First-principles data

Formula  System  Theory  Remark  QTAIM charge of the B atom with the defect in the +3 charge state [e]
molybdite (molybdenum trioxide)  B atom occupying a Mo lattice site (BMo)  r2SCAN+rVV10  this charge state isn't settled  2.44